Calculations on gaseous PtF3 (name: platinum trifluoride) with B2GP-PLYP-D3(BJ)//ωB97X-D3(BJ) (remark: not checked against measurements; a ground state's spin is unsure) yield an adiabatic ionization energy of 11.55 eV.